Benchmark for Rb3As (P63/mmc)

Lattice constant c. Calculations give 10.74 Å with DFT-r2SCAN and 10.64 Å with DFT-PBEsol. In the lab it is 10.73 Å (Na3As type).

Lattice constant a. Calculations give 6.083 Å with DFT-r2SCAN and 6.026 Å with DFT-PBEsol. Measurements give 6.05 Å (Na3As type), 6.057 Å (Na3As type) and 6.052 Å (Na3As type).